DFT results

| formula | symmetry | functional | remark | E_form [eV atom⁻¹] |
|---|---|---|---|---|
| trigonal ordered Cr3Sn0.5Si0.5 | P3 | DFT (LDA) | doubtful: it includes the strain energy of another functional's geometry | -0.03 |